Computed values

formula & space group & case & method & remark & result \\
\hline
fluorite UO2 & - & H dopant on an O site (H(O)), 1-in-16 replacement & MACE-MPA-0 (machine-learned potential) & - & substitution energy 4.8 eV \\
Mo3TaS4Se4 & - & Te dopant on a S site (Te(S)) (site 2 of 4) in a sheet, 1-in-12 replacement & MS-PBEl & - & density of states within about 0.4 eV of the Fermi level 0.337 states/eV per atom \\
(010) orthorhombic Sn7Y3 surface & Cmmm, No. 65 & 13.1 Å thick & GGA-PBEsol & - & surface energy 1.1 J/m² \\
(110) orthorhombic ZnCu2Au surface & Pmmm, No. 47 & 17.4 Å thick & r²SCAN & - & surface energy 1.1 J/m² \\
CsTl2NbTe4 & I-42m & (001) surface, 4.5 Å film & r²SCAN & - & surface energy 0.1 J/m² \\
NbCo3 & - & (0001) film, about 14 Å thick, with Cu for the outermost Co & HSEsol & - & calculated band gap 0.0 eV \\
tetragonal Au2Ti & I4/mmm, No. 139 & - & AM05 & - & density of states within about 0.4 eV of the Fermi level 0.763 states/eV per atom; spin polarisation near the Fermi level 15.96 %; largest spin moment on one atom 0.228 μB \\
tetragonal HfZnN2 & I-42d, No. 122 & - & EV93 & - & mean electronic relative permittivity 6.386; long-wavelength refractive index (mean over directions) 2.527; birefringence (extraordinary less ordinary index) 0.059 \\
orthorhombic Al4In4As3Sb5 & Fmm2, No. 42 & - & LDA & - & calculated gap between filled and empty levels 0.157 eV \\
monoclinic GaIn3P2Sb2 & Pm, No. 6 & neutral vacant In site (Va(In)) (site 1 of 3), vs. pure elements, 32 atoms/cell & r²SCAN+D3(BJ)+SOC & doubtful: it includes the strain energy of another functional's geometry & formation energy 2.0 eV \\
(100) tetragonal GaRh2V surface & I4/mmm, No. 139 & 5.9 Å thick & r²SCAN & - & net magnetic moment 0.4 μB per atom \\
VIrAl2 & Fm-3m & - & LDA & - & formation energy -0.5 eV per atom \\
monoclinic Ga2In5AsSb6 & Cm, No. 8 & - & GGA-PBEsol & - & formation energy -0.1 eV per atom \\
La4PdSeSO & P-1 & - & MACE-MPA-0 (machine-learned potential) & - & bulk modulus 69 GPa \\
monoclinic ZrHfSSe3 & P2/m, No. 10 & neutral vacant Zr site (Va(Zr)) (next to 2 S and 4 Se), supercell of 24 atoms & r²SCAN+D3(BJ) & - & mean outward shift of the defect site's first shell of neighbours -0.194 Å; largest shift of a host atom 1.545 Å \\
monoclinic CrTi8WC10 & C2/m, No. 12 & - & r²SCAN & - & lattice constant a 24.98 Å; lattice constant b 3.056 Å; lattice constant c 5.275 Å \\
(100) orthorhombic CdCaBaPAs surface & Cmc21, No. 36 & 8.7 Å thick & HSEsol & - & ionization potential 4.0 eV \\
TaCuPt6 & P4/mmm & - & SevenNet-0 (machine-learned potential) & - & volume 15 Å³ per atom \\
orthorhombic SnHfO4 & Cmmm, No. 65 & - & vdW-DF2 & - & bulk modulus 174 GPa \\
Ti3Co2Al3 & P-62m & neutral Ti vacancy, 24-atom cell & vdW-DF2 & - & density of states within about 0.4 eV of the Fermi level 0.739 states/eV per atom \\
In7AlAs5Sb3 & Pm & Te substituting for As (site 1 of 5), 1 in 10 & MACE-MPA-0+D3(BJ) (machine-learned potential) & - & substitution energy 0.2 eV \\
tetragonal Cd2RaP2 & I4/mmm, No. 139 & neutral interstitial Cd (Cd(i)), supercell of 25 atoms & GGA-PBEsol & - & calculated gap between filled and empty levels 0.000 eV \\
tetragonal Al3NiCo2 & P4/mmm, No. 123 & - & r²SCAN & - & formation energy -0.6 eV per atom \\
(10-10) hexagonal SnTi6Sb2 surface & P-62m, No. 189 & 12.4 Å thick & GGA-PBEsol & - & surface energy 1.7 J/m² \\
Ta10Nb & C2/m & - & SevenNet-l3i5 (machine-learned potential) & - & formation energy 0.0 eV per atom \\
Pt4Au5 & I4/mmm & (110) surface, 18.1 Å film & AM05 & - & density of states within about 0.2 eV of the Fermi level 0.818 states/eV per atom \\
trigonal GaZn2Au2Sc & P-3m1, No. 164 & - & r²SCAN & - & formation energy -0.4 eV per atom \\
orthorhombic RuW2HfO8 & Cmm2, No. 35 & - & r²SCAN & - & lattice constant a 6.870 Å; lattice constant b 6.891 Å; lattice constant c 5.786 Å; density 9.399 g/cm³; mean distance to the nearest neighbour 1.967 Å; shortest distance between two atoms 1.931 Å \\
(10-10) hexagonal Cu3Sc3SiGe2 surface & P-62m, No. 189 & 22.2 Å thick & LDA & - & density of states within about 0.2 eV of the Fermi level 0.259 states/eV per atom \\
tetragonal Cu8Pt & I4/mmm, No. 139 & neutral N interstitial defect (N(i)), supercell of 27 atoms & GGA-PBEsol & - & density of states within about 0.4 eV of the Fermi level 0.329 states/eV per atom \\
PtAg5 & P4/mmm & neutral Ag vacancy (site 2 of 3), 24-atom cell & r²SCAN+D3(BJ)-ATM & - & density of states within about 0.4 eV of the Fermi level 0.347 states/eV per atom \\
(010) monoclinic ZrTl2Se3 surface & P21/m, No. 11 & 4.0 Å thick & PET-OMAD-S (machine-learned potential) & - & surface energy 0.3 J/m² \\